crystal & symmetry & system & method & remark & principal component of A(¹⁷O) with the smallest absolute value [MHz] & oxygen-17 hyperfine interaction tensor eigenvalue with the middle absolute value [MHz] & oxygen-17 hyperfine interaction tensor eigenvalue farthest from zero [MHz] & core contribution to the ¹⁷O Fermi contact term [MHz] \\
\hline
HfO2 & Pca21 & Ta on Hf's site next to Zr on Hf's site, charge -1, spin 1, about C1 symmetry, nucleus: O with 1 Hf at 2.01 Å, 1 Zr at 2.08 Å and 1 Ta at 2.16 Å, 2.16 Å from the atom with the most spin & HSE & the electron may be partly the host's own & -0.90 & 0.99 & 4.32 & 0.41 \\